Calculated properties

Experimentally, bulk LaY (phase not stated) has a band gap of 0 eV (a metal, no gap). With LDA (VWN), we obtain for a (10-10)-oriented rhombohedral LaY surface in R-3m (7.4 Å slab) a computed energy gap of 0.00 eV.
With HSE06 hybrid DFT, we obtain for rhombohedral ScSbSe2Te in R3m a computed E_g^dir of 0.775 eV.
With r²SCAN+D3(BJ), we obtain for orthorhombic NaAlTe2 in Amm2 a near-Fermi-level density of states (DOS, window half-width ≈ 0.4 eV) of 0.337 states/eV per atom.
Calculations on Fe substituting for Ni in PtNiSi2 in Pmn21 (25% Fe) with r2SCAN meta-GGA yield a near-Fermi-level density of states (DOS, window half-width ≈ 0.4 eV) of 0.272 states/eV per atom.
With RPBE, we obtain for neutral Ga_Te in a sheet of gallium(II) telluride (36-atom supercell) (remark: doubtful) an E_vac − E_F of 4.65 eV.
In experiments on ZnTe (phase not stated), the ionisation energy is 5.76 eV (photothreshold). Calculations on a (10-10)-oriented wurtzite zinc telluride surface (14.8 Å slab) with GGA-PBEsol yield an ionization energy of 5.14 eV.
With GGA-PBEsol, we obtain for a (001)-oriented monoclinic BaHgPb surface in C2/m (12.2 Å slab) an E_vac − E_F of 2.84 eV.
With GGA-PBE, we obtain for Ga2AlAsSb2 in P3m1 an atomic volume of 28.0 A^3/atom.